Rb3PbLa4Ta5O21 in Pm was studied in DFT (PBEsol), where its net magnetization equals 0.0 μB per atom.

Within r2SCAN meta-GGA, calcite-type AlBO3 is found to have a net magnetization of 0.0 μB per atom.

Within r²SCAN+rVV10, BaLa3Sb3 in R3c (remark: the magnetic order is undecided) is found to have a net magnetization of 0.1 μB per atom.

Bi3Ti4O2 in P4/mmm, tetragonal was studied in r2SCAN meta-GGA, where its net magnetization equals 0.0 μB per atom.

Ga17Os6Sc6 in Fm-3m, cubic was studied in r2SCAN meta-GGA, where its net magnetization equals 0.0 μB per atom.

Zn2P in P-3m1 was studied in r2SCAN meta-GGA, where its net magnetization equals 0.0 μB per atom.

ordered Hf0.5Zr0.5O2 in P-4m2, tetragonal was studied in r2SCAN meta-GGA, where its net magnetization equals 0.0 μB per atom.

Al2Ni6Zr3 in P-6m2, hexagonal was studied in r2SCAN meta-GGA, where its net magnetization equals 0.0 μB per atom.

Within r2SCAN meta-GGA, TiO(SO4)·H2O in P-1, triclinic is found to have a net magnetization of 0.0 μB per atom.

Within r2SCAN meta-GGA, PtSi in P63/mmc, hexagonal is found to have a net magnetization of 0.0 μB per atom.

RaTa2Se4 in Pbcm was studied in r²SCAN+rVV10, where its net magnetization equals 0.0 μB per atom.

Within r²SCAN+rVV10, B1 LaS is found to have a net magnetization of 0.0 μB per atom.

Bi3Au2La5Sb2 in P-3m1, trigonal was studied in r²SCAN+rVV10, where its net magnetization equals 0.0 μB per atom.

Within r²SCAN+rVV10, RbCrTe2 in R-3m (remark: the magnetic order is undecided) is found to have a net magnetization of 0.8 μB per atom.

Within r²SCANh, Ba24SbN7F24 in Cm, monoclinic is found to have a net magnetization of 0.0 μB per atom.

Within r²SCAN+rVV10, Hg23Se3 in P3m1 is found to have a net magnetization of 0.0 μB per atom.